First-principles data

formula & symmetry & case & method & remark & highest optical phonon frequency at Γ [cm-1] \\
\hline
NbCoCu4 & F-43m & - & MACE-MPA-0 (machine-learned potential) & without LO-TO splitting & 343 \\
C$_{6}$H$_{2}$B$_{2}$F$_{2}$Se$_{4}$ & #2 & - & HSE06+D3(BJ) & without LO-TO splitting & 3190 \\
C2As2F12N2Te4 & P21/c & at 2 GPa & r2SCAN+D3(BJ) & without LO-TO splitting & 2388 \\
In$_{2}$BiAs (indium bismuth arsenide) & #115 & - & SevenNet-0+D3(BJ) (machine-learned potential) & without LO-TO splitting & 191 \\
intermetallic V$_{3}$Nb & #63 & - & PET-OMat-S (machine-learned potential) & without LO-TO splitting & 258 \\
intermetallic ZrFeCoIn & #216 & - & r²SCAN & without LO-TO splitting & 235 \\
CuIn$_{2}$PSe$_{2}$ & #119 & - & LDA & without LO-TO splitting & 320 \\
Ca$_{2}$MgSi$_{2}$Se$_{7}$ & #113 & - & SevenNet-l3i5 (machine-learned potential) & without LO-TO splitting & 479 \\